First-principles data

dissociative ionization of gaseous NH$_{2}$I into NH$_{2}$ + I⁺ + 2 e⁻ by electron impact was studied in CCSD(T)//ωB97X-D3(BJ) (remark: not checked against measurements), where its thermodynamic energy threshold E$_{thr}$ at 0 K equals 12.05 eV.
ion-pair production in the gas phase (e + TaOF$_{2}$ → TaF$_{2}$⁺ + O⁻ + e) was studied in PBE0-D3(BJ)//ωB97X-D3(BJ) (remark: not checked against measurements), where its thermodynamic energy threshold E$_{thr}$ at 0 K equals 14.53 eV.
the gas-phase ion-pair formation e⁻ + AlH2(NEtMe2) → AlH2⁻ + NEtMe2⁺ + e⁻ was studied in PBE0-D3(BJ)//ωB97X-D3(BJ) (remark: not checked against measurements), where its thermodynamic energy threshold E$_{thr}$ at 0 K equals 7.63 eV.
the gas-phase ion-pair formation e⁻ + Zr(CH2tBu)Cl3 → Zr(CH2tBu)Cl2⁺ (rearranged) + Cl⁻ + e⁻ was studied in r2SCAN-D4//ωB97X-D3(BJ) (remark: not checked against measurements), where its thermodynamic energy threshold E$_{thr}$ at 0 K equals 7.78 eV.